Simulation summary

According to r²SCAN, an O atom (bonded to 3 In and 1 Zn; 2.71 Å from the defect) at an O vacancy holding one H (charge -1; as H on metal; the missing O was bonded to 2 In and 2 Zn; nearest metals In at 1.5 Å, In at 2.1 Å, Zn at 2.5 Å, Zn at 2.6 Å and Ga at 3.9 Å) in reduced-density amorphous InGaZnO₄ (ρ = 5.24 g cm⁻³) (remark: not checked against measurements; a learned potential made the glass; metals trap two of the electrons, and in HSE06 such forms are almost never as stable as charge +1; without the cell's charged background, about 0.2 eV higher per unit of positive charge; with the core hole its sign may differ) has an initial-state O 1s core-level binding energy shift relative to the O average in the defect-free film of 0.52 eV and an initial-state O 1s core-level binding energy shift relative to the same atom in the defect-free structure of 0.00 eV.